DFT results

At the PBEsol level, H1 Te1 Y1 (P-6m2, #187) shows a bulk modulus of 77 GPa.

According to PET-OMat-S (machine-learned potential), O6 Pt2 Ti1 (P-31m, #162) has a bulk modulus of 200 GPa.

According to SevenNet-0 (machine-learned potential), Y4Hf3ZrSb4 (C2/m) has a bulk modulus of 83 GPa.

At the PBEsol level, Cs1 S2 Sc1 (P63/mmc, #194) shows a bulk modulus of 51 GPa.

At the PET-OMat-S (machine-learned potential) level, Cu1 Hf1 In1 Ni1 (F-43m, #216) shows a bulk modulus of 133 GPa.

According to PET-OMAD-S (machine-learned potential), Al3 Ru5 (P-6m2, #187) has a bulk modulus of 176 GPa.

According to PBEsol, Ge4 Nb1 Ti1 (F222, #22) has a bulk modulus of 140 GPa.

According to PET-OMat-S (machine-learned potential), Cd4 S3 Te1 (P-4m2, #115) has a bulk modulus of 48 GPa.

According to PET-OMat-S (machine-learned potential), Pd1 Zr1 (P4/nmm, #129) has a bulk modulus of 111 GPa.

At the SevenNet-l3i5 (machine-learned potential) level, LiAg4Cl5 (I4/m) shows a bulk modulus of 38 GPa.

At the SevenNet-l3i5 (machine-learned potential) level, Au2 Ga1 Ti1 (P63/mmc, #194) shows a bulk modulus of 128 GPa.

According to PBEsol, LiCd2AlO4 (I-42m) has a bulk modulus of 92 GPa.